Computed values

According to DFT-PBEsol, Fe6GaMg (#123) has a magnetization M of 1.77 μB/atom.

At the N12 level, Ca2AlCrF10 (#2) (under an applied pressure of 3 GPa) shows a magnetization M of 0.21 μB/atom.

According to DFT-HSE06, VRuCoAl (#99) has a magnetization M of 0.30 μB/atom.

According to BLYP, MnReIr8 (#83) (uud state) has a magnetization M of 0.09 μB/atom.

At the GAM level, MgNi2O5 (#63) (in the ferromagnetic phase) shows a magnetization M of 0.40 μB/atom.

At the r2SCAN+rVV10 level, VSnS3Se (Pm) (on the lattice of TaSnS3Se) shows a magnetization M of 0.17 μB/atom.

According to rVV10+SOC, ZrMn2Zn3 (P4/mmm) has a magnetization M of 0.00 μB/atom.

According to DFT-HSE06, CrPt2Ag (#123) has a magnetization M of 0.00 μB/atom.